an O vacancy with 2 N in place of 2 O beside it near the interface of amorphous HfO2 on amorphous In2O3, 2.4 Å into the amorphous In2O3 from interface 1 / r2SCAN meta-GGA (remark: one site in one model; the glass itself may hold the carrier; the same calculation in HSE06 missed its lab check) / ε(+3/+1) − E_VBM, a-In2O3: 0.54 eV